Computed values

Calculations on alpha-Cl3Gd2N with r2SCAN meta-GGA yield a Cl rms displacement from equilibrium along a, ⟨u_a²⟩^(1/2), at 298 K of 0.145 Å, a √⟨u_b²⟩ of Cl at 298 K of 0.126 Å and a Cl c-axis RMS displacement at 298 K of 0.120 Å. With r2SCAN meta-GGA, we obtain for F4Hf (P21/c, no. 14) a Hf rms displacement from equilibrium along a, ⟨u_a²⟩^(1/2), at 298 K of 0.060 Å, a √⟨u_b²⟩ of Hf at 298 K of 0.059 Å, a Hf c-axis RMS displacement at 298 K of 0.057 Å, a F rms displacement from equilibrium along a, ⟨u_a²⟩^(1/2), at 298 K of 0.095 Å, a √⟨u_b²⟩ of F at 298 K of 0.094 Å and a F c-axis RMS displacement at 298 K of 0.090 Å. Calculations on CoMgO2 (P21/m, no. 11) with r2SCAN+U yield a Mg rms displacement from equilibrium along a, ⟨u_a²⟩^(1/2), at 298 K of 0.066 Å, a √⟨u_b²⟩ of Mg at 298 K of 0.065 Å, a Mg c-axis RMS displacement at 298 K of 0.065 Å, a Co rms displacement from equilibrium along a, ⟨u_a²⟩^(1/2), at 298 K of 0.065 Å, a √⟨u_b²⟩ of Co at 298 K of 0.063 Å and a Co c-axis RMS displacement at 298 K of 0.063 Å. With r2SCAN+rVV10, we obtain for Sr3US6 (R-3c) a Sr c-axis RMS displacement at 298 K of 0.113 Å, a Sr RMS displacement ⊥ c at 298 K of 0.108 Å, a U c-axis RMS displacement at 298 K of 0.089 Å, a U RMS displacement ⊥ c at 298 K of 0.078 Å, a S c-axis RMS displacement at 298 K of 0.113 Å and a S RMS displacement ⊥ c at 298 K of 0.113 Å. Calculations on Cr2O3 (R-3c, no. 167) with r2SCAN+U yield a Cr c-axis RMS displacement at 298 K of 0.052 Å, a Cr RMS displacement ⊥ c at 298 K of 0.052 Å, an O c-axis RMS displacement at 298 K of 0.064 Å and an O RMS displacement ⊥ c at 298 K of 0.061 Å. With r2SCAN meta-GGA, we obtain for Be2O10P3Rb (C2/c, no. 15) a P rms displacement from equilibrium along a, ⟨u_a²⟩^(1/2), at 298 K of 0.084 Å, a √⟨u_b²⟩ of P at 298 K of 0.083 Å, a P c-axis RMS displacement at 298 K of 0.087 Å, an O rms displacement from equilibrium along a, ⟨u_a²⟩^(1/2), at 298 K of 0.107 Å, a √⟨u_b²⟩ of O at 298 K of 0.104 Å and an O c-axis RMS displacement at 298 K of 0.108 Å. Calculations on Sr2Cu2CoO2Se2 (I4/mmm) with r2SCAN meta-GGA yield a Sr c-axis RMS displacement at 298 K of 0.091 Å, a Sr RMS displacement ⊥ c at 298 K of 0.087 Å, a Cu c-axis RMS displacement at 298 K of 0.131 Å, a Cu RMS displacement ⊥ c at 298 K of 0.161 Å, a Co c-axis RMS displacement at 298 K of 0.147 Å and a Co RMS displacement ⊥ c at 298 K of 0.069 Å. Calculations on Ag2MgS4Sn (P-42m, no. 111) with r2SCAN meta-GGA yield an Ag c-axis RMS displacement at 298 K of 0.169 Å, an Ag RMS displacement ⊥ c at 298 K of 0.201 Å, a Mg c-axis RMS displacement at 298 K of 0.140 Å, a Mg RMS displacement ⊥ c at 298 K of 0.124 Å, a Sn c-axis RMS displacement at 298 K of 0.111 Å and a Sn RMS displacement ⊥ c at 298 K of 0.109 Å. Calculations on Sm2O3 (P-3m1) with r2SCAN meta-GGA yield a Sm c-axis RMS displacement at 298 K of 0.069 Å, a Sm RMS displacement ⊥ c at 298 K of 0.071 Å, an O c-axis RMS displacement at 298 K of 0.089 Å and an O RMS displacement ⊥ c at 298 K of 0.088 Å. With r2SCAN meta-GGA, we obtain for Ca5(PO4)3F (P63/m) a Ca c-axis RMS displacement at 298 K of 0.078 Å, a Ca RMS displacement ⊥ c at 298 K of 0.095 Å, a P c-axis RMS displacement at 298 K of 0.071 Å, a P RMS displacement ⊥ c at 298 K of 0.070 Å, an O c-axis RMS displacement at 298 K of 0.106 Å and an O RMS displacement ⊥ c at 298 K of 0.109 Å. With r2SCAN meta-GGA, we obtain for Cl4La3O4Sb (Pmm2, no. 25) an O rms displacement from equilibrium along a, ⟨u_a²⟩^(1/2), at 298 K of 0.080 Å, a √⟨u_b²⟩ of O at 298 K of 0.081 Å, an O c-axis RMS displacement at 298 K of 0.100 Å, a Cl rms displacement from equilibrium along a, ⟨u_a²⟩^(1/2), at 298 K of 0.107 Å, a √⟨u_b²⟩ of Cl at 298 K of 0.105 Å and a Cl c-axis RMS displacement at 298 K of 0.106 Å. Calculations on Al4CuInS8 (R3m, no. 160) with r2SCAN meta-GGA yield a S c-axis RMS displacement at 298 K of 0.082 Å and a S RMS displacement ⊥ c at 298 K of 0.081 Å. Calculations on Ba3CaO6Pd (R-3c, no. 167) with r2SCAN meta-GGA yield an O c-axis RMS displacement at 298 K of 0.081 Å and an O RMS displacement ⊥ c at 298 K of 0.088 Å. Calculations on ScAg2 (I4/mmm) with r2SCAN meta-GGA yield a Sc c-axis RMS displacement at 298 K of 0.083 Å, a Sc RMS displacement ⊥ c at 298 K of 0.087 Å, an Ag c-axis RMS displacement at 298 K of 0.085 Å and an Ag RMS displacement ⊥ c at 298 K of 0.104 Å. Calculations on GdLa15O24 (C2, no. 5) with r2SCAN meta-GGA yield a La rms displacement from equilibrium along a, ⟨u_a²⟩^(1/2), at 298 K of 0.071 Å, a √⟨u_b²⟩ of La at 298 K of 0.070 Å, a La c-axis RMS displacement at 298 K of 0.070 Å, a Gd rms displacement from equilibrium along a, ⟨u_a²⟩^(1/2), at 298 K of 0.069 Å, a √⟨u_b²⟩ of Gd at 298 K of 0.068 Å and a Gd c-axis RMS displacement at 298 K of 0.068 Å. Calculations on ilmenite-type BiNaO3 with r2SCAN meta-GGA yield a Na c-axis RMS displacement at 298 K of 0.116 Å, a Na RMS displacement ⊥ c at 298 K of 0.118 Å, a Bi c-axis RMS displacement at 298 K of 0.093 Å, a Bi RMS displacement ⊥ c at 298 K of 0.074 Å, an O c-axis RMS displacement at 298 K of 0.103 Å and an O RMS displacement ⊥ c at 298 K of 0.098 Å. Calculations on AlBaH5 (Pna21, no. 33) with r2SCAN meta-GGA yield a H rms displacement from equilibrium along a, ⟨u_a²⟩^(1/2), at 298 K of 0.168 Å, a √⟨u_b²⟩ of H at 298 K of 0.171 Å and a H c-axis RMS displacement at 298 K of 0.167 Å. With r2SCAN meta-GGA, we obtain for GdY3O6 (C2) an O rms displacement from equilibrium along a, ⟨u_a²⟩^(1/2), at 298 K of 0.075 Å, a √⟨u_b²⟩ of O at 298 K of 0.075 Å and an O c-axis RMS displacement at 298 K of 0.075 Å. Calculations on K2TeS3 (P21/c) with r2SCAN+rVV10 yield a K rms displacement from equilibrium along a, ⟨u_a²⟩^(1/2), at 298 K of 0.165 Å, a √⟨u_b²⟩ of K at 298 K of 0.174 Å, a K c-axis RMS displacement at 298 K of 0.161 Å, a Te rms displacement from equilibrium along a, ⟨u_a²⟩^(1/2), at 298 K of 0.153 Å, a √⟨u_b²⟩ of Te at 298 K of 0.152 Å and a Te c-axis RMS displacement at 298 K of 0.148 Å. With r2SCAN+rVV10, we obtain for SSb2Te2 (R-3m, no. 166) a Sb c-axis RMS displacement at 298 K of 0.137 Å, a Sb RMS displacement ⊥ c at 298 K of 0.117 Å, a Te c-axis RMS displacement at 298 K of 0.113 Å, a Te RMS displacement ⊥ c at 298 K of 0.111 Å, a S c-axis RMS displacement at 298 K of 0.130 Å and a S RMS displacement ⊥ c at 298 K of 0.138 Å. Calculations on CeHf7O16 (P1) with r2SCAN meta-GGA yield an O rms displacement from equilibrium along a, ⟨u_a²⟩^(1/2), at 298 K of 0.073 Å, a √⟨u_b²⟩ of O at 298 K of 0.072 Å and an O c-axis RMS displacement at 298 K of 0.072 Å. Calculations on Cl4SSm2 (C2/c, no. 15) with r2SCAN meta-GGA yield a Cl rms displacement from equilibrium along a, ⟨u_a²⟩^(1/2), at 298 K of 0.122 Å, a √⟨u_b²⟩ of Cl at 298 K of 0.127 Å and a Cl c-axis RMS displacement at 298 K of 0.119 Å. With r2SCAN+rVV10, we obtain for Ba2S3 (I41md, no. 109) a Ba c-axis RMS displacement at 298 K of 0.106 Å, a Ba RMS displacement ⊥ c at 298 K of 0.129 Å, a S c-axis RMS displacement at 298 K of 0.127 Å and a S RMS displacement ⊥ c at 298 K of 0.136 Å. Calculations on Bi5Fe2O12 (C2/m, no. 12) with r2SCAN+U yield an O rms displacement from equilibrium along a, ⟨u_a²⟩^(1/2), at 298 K of 0.093 Å, a √⟨u_b²⟩ of O at 298 K of 0.093 Å and an O c-axis RMS displacement at 298 K of 0.101 Å.